Experiment gives Zr2S3 (cubic) a density of 4.29 g/cm³ (theoretical density). We ran r2SCAN on Zr$_2$S$_3$ [R$\bar{3}$, rhombohedral] and found that its elastic shear modulus is 49.7 GPa, its Young's modulus is 124 GPa, its Poisson ratio is 0.24, its crystal density is 4.39 g/cm³, its K is 80.1 GPa and its A^U is 0.15.

We ran r²SCAN shifted to the HSE06 gap on Tc$_2$La$_3$O$_{10}$ [C2/m, monoclinic] and found that its long-wavelength index of refraction is 2.78, its ε$_∞$ is 7.74, its refractive index at a wavelength of 589 nm is 2.57, its Δn (long-wavelength limit) is 0.648, its refractive-index anisotropy at 589 nm is 0.291 and its E$_{onset}$ (direct absorption, α = 1/μm) is 1.15 eV.

When Cu$_2$AgHS$_2$O$_{10}$ [C2/m, monoclinic] is calculated with r2SCAN, the m$_h$* (∥ b) is 3.2 m0, the effective hole mass along a direction tilted 12° from the c axis is 3.3 m0 and the effective hole mass along a direction tilted 12° from the normal to the b–c plane is 8.3 m0.

When Rh$_{14}$FeMo [P4/mmm, tetragonal] is calculated with r2SCAN, the cell volume per atom is 13.8 Å³/atom.

When BaMnO$_4$B [Pnma, orthorhombic] is calculated with r²SCAN+U, the mean local plus induced spin moment per Mn atom is 4 μ_B.

When KPd2S3 [R-3m] is calculated with HSE06, the computed band-gap energy is 1.79 eV.

When SnRhRuMg [F$\bar{4}$3m, cubic] is calculated with r2SCAN, the formation enthalpy is -0.44 eV atom⁻¹.

When Cr$_3$YBa$_2$O$_7$ [Pmmm, orthorhombic] is calculated with r²SCAN+U, the formation enthalpy is -2.73 eV atom⁻¹.